Calculated properties

crystal; symmetry; system; method; result
Al4CO4; Cmc21; Nb substituting for Al (site 3 of 3), 12.5% Nb; HISS; "theoretical occupied-unoccupied gap 2.297 eV; net magnetic moment of the simulation cell (spin only) 2 μ_B"
ordered Si0.5Sn0.5; Cm, monoclinic; Sb substituting for Sn (SbSn) (site 5 of 5), 1 in 15; vdW-DF-C09; theoretical occupied-unoccupied gap 0.000 eV
wurtzite InSb; -; Pd substituting for In (PdIn), 25% Pd; DFT-PBEsol; theoretical occupied-unoccupied gap 0.000 eV
3C-SiC; -; vanadium substituting for Si, 12.5% V; DFT-HSE06; "theoretical occupied-unoccupied gap 1.243 eV; net magnetic moment of the simulation cell (spin only) 1 μ_B; highest spin magnetic moment among all atomic sites 0.992 μ_B"
CaRuO4; I41, tetragonal; neutral interstitial Ca (Ca_{i}), 24-atom cell; DFT-r2SCAN; theoretical occupied-unoccupied gap 0.000 eV
alpha-PbO2; -; Y substituting for Pb (YPb), 1 in 8; DFT-PBEsol; theoretical occupied-unoccupied gap 0.000 eV
β-MoSi2; P6222, hexagonal; Hf substituting for Mo (HfMo), 1 in 9; DFT-HSE06; theoretical occupied-unoccupied gap 0.062 eV
Hf2SnSe6; -; sheet; sX-LDA; theoretical occupied-unoccupied gap 0.584 eV
ordered Hf0.75Ti0.25Se2; R-3m, rhombohedral; -; SOGGA; theoretical occupied-unoccupied gap 0.000 eV
BiGaO3; P-1, triclinic; neutral interstitial O (O_{i}), 30-atom cell; AM05; theoretical occupied-unoccupied gap 1.401 eV
Li2BaSiTe4; I-42m; Sb substituting for Te, 1 in 16; DFT-HSE06; "theoretical occupied-unoccupied gap 0.766 eV; net magnetic moment of the simulation cell (spin only) 1 μ_B; highest spin magnetic moment among all atomic sites 0.275 μ_B"
LiH2N; -; Ni substituting for Li (NiLi) in a sheet, 8.33% Ni; v2-sregTM; theoretical occupied-unoccupied gap 0.795 eV